We ran HSE03 on V<sub>3</sub>Se (space group Pm-3n, cubic) and found that its volume is 12.7 Å³ per atom. We ran optB88-vdW on RhClIBr (space group C2, monoclinic) and found that its volume is 28.3 Å³ per atom. When Sr<sub>2</sub>AgAs (space group Fm-3m, cubic) is calculated with MACE-MPA-0 (machine-learned potential), the volume is 29.1 Å³ per atom. When Sr<sub>3</sub>PbO<sub>4</sub> (space group Amm2, orthorhombic) is calculated with vdW-DF2, the volume is 18.6 Å³ per atom. When Pt<sub>5</sub>ZnSe (space group P4/mmm, tetragonal) is calculated with r2SCAN meta-GGA, the volume is 16.0 Å³ per atom. We ran DFT-LDA on AlTe (space group R3m, rhombohedral) and found that its volume is 30.0 Å³ per atom. We ran PET-MAD-S 1.6+D3(BJ) (machine-learned potential) on Cu2CdSiSSe3 (space group Cm) and found that its volume is 21.1 Å³ per atom. When ordered CeCoSi<sub>2.5</sub>Ge<sub>0.5</sub> (space group Amm2, orthorhombic) is calculated with r2SCAN meta-GGA, the volume is 16.2 Å³ per atom. When Sc<sub>2</sub>Zn<sub>2</sub>Sn (space group Cmmm, orthorhombic) is calculated with HSE03, the volume is 19.5 Å³ per atom. We ran DFT (PBEsol) on SrZnP (space group C2/m) and found that its volume is 22.9 Å³ per atom. When Ag<sub>2</sub>AlAsS<sub>4</sub> (space group P1, triclinic) ((001)-plane biaxial strain: +0.8%) is calculated with PET-MAD-S 1.6 (machine-learned potential), the volume is 22.2 Å³ per atom. We ran HISS on ordered CuGaSe<sub>1.5</sub>S<sub>0.5</sub> (space group C2, monoclinic) (under an applied pressure of 4 GPa) and found that its volume is 20.0 Å³ per atom.